{"compound": "La6Ga11NbO28", "space_group": "C2", "method": "DFT (r2SCAN)", "electron DOS effective mass [m0]": 3.3, "effective conduction band density of states (300 K) [cm⁻³]": 1.5e+20, "energy offset of the second conduction band from the first [eV]": 0.10, "effective mass (holes) [m0]": 11, "hole DOS mass m_dh [m0]": 10, "effective DOS N_v (T = 300 K) [cm⁻³]": 8.3e+20}
{"compound": "Fr2MgSe2", "space_group": "Ibam", "method": "r2SCAN+rVV10", "electron DOS effective mass [m0]": 0.23, "effective conduction band density of states (300 K) [cm⁻³]": 2.8e+18, "energy offset of the second conduction band from the first [eV]": 1.59, "effective mass (holes) [m0]": 1.5, "hole DOS mass m_dh [m0]": 1.4, "effective DOS N_v (T = 300 K) [cm⁻³]": 4.4e+19}
{"compound": "C7H7ClO2S", "space_group": "P21/c", "method": "r2SCAN+rVV10", "electron DOS effective mass [m0]": 5.4, "effective conduction band density of states (300 K) [cm⁻³]": 3.2e+20, "energy offset of the second conduction band from the first [eV]": 0.00, "effective mass (holes) [m0]": 12, "hole DOS mass m_dh [m0]": 11, "effective DOS N_v (T = 300 K) [cm⁻³]": 8.9e+20}
{"compound": "N8PuSr3Th3", "space_group": "R-3m", "method": "DFT (r2SCAN)", "electron DOS effective mass [m0]": 6.3, "effective conduction band density of states (300 K) [cm⁻³]": 4e+20, "splitting between the lowest CB and the next like-spin CB [eV]": 0.01, "effective mass (holes) [m0]": 3.3, "hole DOS mass m_dh [m0]": 2.8, "effective DOS N_v (T = 300 K) [cm⁻³]": 1.2e+20}
{"compound": "InNaSe4Sn", "space_group": "I-4", "method": "r2SCAN+rVV10", "electron DOS effective mass [m0]": 0.30, "effective conduction band density of states (300 K) [cm⁻³]": 4.1e+18, "energy offset of the second conduction band from the first [eV]": 1.26, "effective mass (holes) [m0]": 1.9, "hole DOS mass m_dh [m0]": 2.3, "effective DOS N_v (T = 300 K) [cm⁻³]": 8.6e+19}
{"compound": "Cl7IrK3", "space_group": "Cm", "method": "r2SCAN+rVV10", "electron DOS effective mass [m0]": 10, "effective conduction band density of states (300 K) [cm⁻³]": 7.9e+20, "splitting between the lowest CB and the next like-spin CB [eV]": 2.13, "effective mass (holes) [m0]": 4.7, "hole DOS mass m_dh [m0]": 4.4, "effective DOS N_v (T = 300 K) [cm⁻³]": 2.3e+20}
{"compound": "F11LaPd2", "space_group": "I4/mcm", "method": "DFT (r2SCAN)", "electron DOS effective mass [m0]": 2.2, "effective conduction band density of states (300 K) [cm⁻³]": 8.1e+19, "energy offset of the second conduction band from the first [eV]": 0.00, "effective mass (holes) [m0]": 4.4, "hole DOS mass m_dh [m0]": 5.2, "effective DOS N_v (T = 300 K) [cm⁻³]": 2.9e+20}
{"compound": "AlO4Ta", "space_group": "P21/c", "method": "DFT (r2SCAN)", "electron DOS effective mass [m0]": 2.3, "effective conduction band density of states (300 K) [cm⁻³]": 8.6e+19, "energy offset of the second conduction band from the first [eV]": 0.15, "effective mass (holes) [m0]": 2.4, "hole DOS mass m_dh [m0]": 2.8, "effective DOS N_v (T = 300 K) [cm⁻³]": 1.2e+20}
{"compound": "C22H36N2O8S2", "space_group": "P-1", "method": "r2SCAN+rVV10", "electron DOS effective mass [m0]": 4.9, "effective conduction band density of states (300 K) [cm⁻³]": 2.7e+20, "energy offset of the second conduction band from the first [eV]": 0.78, "effective mass (holes) [m0]": 14, "hole DOS mass m_dh [m0]": 7.7, "effective DOS N_v (T = 300 K) [cm⁻³]": 5.4e+20}
{"compound": "AuInMg2S4", "space_group": "I-42m", "method": "DFT (r2SCAN)", "electron DOS effective mass [m0]": 0.21, "effective conduction band density of states (300 K) [cm⁻³]": 2.4e+18, "energy offset of the second conduction band from the first [eV]": 1.86, "effective mass (holes) [m0]": 1.4, "hole DOS mass m_dh [m0]": 4.4, "effective DOS N_v (T = 300 K) [cm⁻³]": 2.3e+20}
{"compound": "Rb2HgZrCl6", "space_group": "R-3", "method": "r2SCAN+rVV10", "electron DOS effective mass [m0]": 2.6, "effective conduction band density of states (300 K) [cm⁻³]": 1.1e+20, "energy offset of the second conduction band from the first [eV]": 0.14, "effective mass (holes) [m0]": 1.9, "hole DOS mass m_dh [m0]": 4.1, "effective DOS N_v (T = 300 K) [cm⁻³]": 2.1e+20}
{"compound": "C9H9NO3", "space_group": "P-1", "method": "r2SCAN+rVV10", "electron DOS effective mass [m0]": 6.3, "effective conduction band density of states (300 K) [cm⁻³]": 3.9e+20, "energy offset of the second conduction band from the first [eV]": 0.02, "effective mass (holes) [m0]": 5.1, "hole DOS mass m_dh [m0]": 6.7, "effective DOS N_v (T = 300 K) [cm⁻³]": 4.3e+20}
{"compound": "Cs4SmTb3Se8", "space_group": "R-3m", "method": "r2SCAN+rVV10", "electron DOS effective mass [m0]": 1.2, "effective conduction band density of states (300 K) [cm⁻³]": 3.2e+19, "energy offset of the second conduction band from the first [eV]": 0.00, "effective mass (holes) [m0]": 0.73, "hole DOS mass m_dh [m0]": 1.5, "effective DOS N_v (T = 300 K) [cm⁻³]": 4.6e+19}
{"compound": "Cs3Na2UCl9", "space_group": "P-3m1", "method": "r2SCAN+U", "electron DOS effective mass [m0]": 11, "effective conduction band density of states (300 K) [cm⁻³]": 8.8e+20, "splitting between the lowest CB and the next like-spin CB [eV]": 0.00, "exchange splitting between the conduction band minima of the two spin channels [eV]": 0.91, "effective mass (holes) [m0]": 27, "hole DOS mass m_dh [m0]": 9.4}
{"compound": "NaNpSSe", "space_group": "R3m", "method": "r2SCAN+rVV10", "electron DOS effective mass [m0]": 1.4, "effective conduction band density of states (300 K) [cm⁻³]": 4e+19, "splitting between the lowest CB and the next like-spin CB [eV]": 0.04, "effective mass (holes) [m0]": 0.67, "hole DOS mass m_dh [m0]": 1.7, "effective DOS N_v (T = 300 K) [cm⁻³]": 5.7e+19}
{"compound": "O6TeThTl2", "space_group": "Fm-3m", "method": "DFT (r2SCAN)", "electron DOS effective mass [m0]": 0.94, "effective conduction band density of states (300 K) [cm⁻³]": 2.3e+19, "energy offset of the second conduction band from the first [eV]": 1.21, "effective mass (holes) [m0]": 0.66, "hole DOS mass m_dh [m0]": 1.9, "effective DOS N_v (T = 300 K) [cm⁻³]": 6.5e+19}